First-principles data

ZrCaSi₂O₇ [C2, #5], (001) face, terminated by half a plane of O, with Si beneath; r²SCAN; offset of occupied surface levels above the VB edge: 3.20 eV; mean of the two principal surface stresses (tension positive): -1.1 N/m
MgHg4S5 [I-4m2], Hg and Mg on each other's sites, charge: 0; r2SCAN+rVV10; site-exchange energy for two neighboring atoms: 0.03 eV
Co₃Ta₃C [Fd3̄m, #227], neutral v_Ta defect, Ta-rich; r²SCAN; defect formation energy: 3.38 eV
Sn₂BaO₃ [C2/c, #15], v_O defect, Wyck. 4e, frac. coords [0, 0.63, 0.25]; r2SCAN with HSE06 band edges (remark: further charges may be stable); number of singly occupied orbitals in the +2 charge state: 0.00; number of singly occupied orbitals in the +1 charge state: 1; number of singly occupied orbitals in the 0 charge state: 0.00